KSnFI₂ (P2₁/m), (001)-plane biaxial strain: -3% by GW (G₀W₀@r²SCAN) -> computed minimum direct energy gap 4.197 eV
Ba4AsTe2I (I4/mmm), on the lattice of Ba4SbTe2I by TPSS -> computed minimum direct energy gap 1.025 eV
SrMg₂P₂ (P-3m1), +0.8% strain applied along the [0001] axis by HSE06 -> computed minimum direct energy gap 2.962 eV
Pb₆HfO₈ (Fm-3m) by PBEsol (remark: doubtful: the gap is so narrow that the bands may be crossed or inverted) -> computed minimum direct energy gap 0.091 eV
MgHgS2 (R-3m) by DD-RSH-CAM -> computed minimum direct energy gap 3.448 eV
Ba₂SrCaS₄ (P2/m), +0.75% strain applied along the [100] axis by HSE06 -> computed minimum direct energy gap 3.141 eV, energy relative to the unstrained structure 0.337 meV/atom, axial stress under uniaxial loading (tensile positive) 0.498 GPa
YZnNS (R-3m) by B3LYP -> computed minimum direct energy gap 2.243 eV
Cu3Hg2In3Te8 (P-4) by HSE06 -> computed minimum direct energy gap 0.732 eV, reciprocal of the direction-averaged inverse hole effective mass 0.145 mₑ
KAgF₂ (R-3m) by HSE06 -> computed minimum direct energy gap 5.328 eV
ordered In₁.₅Ga₀.₅S₃ (R3) by HSE06 -> computed minimum direct energy gap 1.607 eV, reciprocal of the direction-averaged inverse hole effective mass 0.638 mₑ
CdZn2Se3 (P3m1) by GW (G₀W₀@r²SCAN) -> computed minimum direct energy gap 1.959 eV
KLiMgSe₂ (I-4m2) by GW (G₀W₀@r²SCAN) -> computed minimum direct energy gap 4.509 eV
MgZn₂Se₃ (Pmn2₁) by vdW-DF-cx+U -> computed minimum direct energy gap 1.861 eV
Ca4AsP11 (P1), +2% biaxial strain in the (100) plane by DSH -> computed minimum direct energy gap 2.061 eV
Ag₂InGaSe₂Te₂ (C2), +3% biaxial strain parallel to (001), zero out-of-plane strain by LDA (remark: doubtful: the gap is so narrow that the bands may be crossed or inverted) -> computed minimum direct energy gap 0.056 eV
SrMg₂P₂O₈ (R-3) by r2SCAN -> computed minimum direct energy gap 6.369 eV
Ca₃N₂ (calcium nitride) (P-3m1), (10-10)-plane biaxial strain: +2.4% by SOGGA -> computed minimum direct energy gap 1.871 eV [measured: unstrained Ca3N2 (α, anti-bixbyite, Ia-3): band gap 1.55 eV]
Ca2ScTaO6 (R-3) by M11 -> computed minimum direct energy gap 10.98 eV
GaAlPSb (Pmm2), (010)-plane biaxial strain: +3% by HSE06 -> computed minimum direct energy gap 0.634 eV
In₂GaAsSb₂ (P-4m2), external pressure of 8 GPa by HSE06 -> computed minimum direct energy gap 0.784 eV
Cd₂Zn₄SeS₅ (P1), +1% strain applied along the [001] axis by AM05 -> computed minimum direct energy gap 1.474 eV
Li₂Mg₂AlGaO₆ (C2) by r2SCAN -> computed minimum direct energy gap 4.973 eV
ordered PbS₀.₄Te₀.₆ (C2/m) by HSE06 -> computed minimum direct energy gap 1.067 eV, reciprocal of the direction-averaged inverse hole effective mass 0.136 mₑ
zinc-blende Si₀.₅Ge₀.₅ (F-43m), external pressure of 6 GPa by GFN1-xTB (tight binding) -> computed minimum direct energy gap 1.832 eV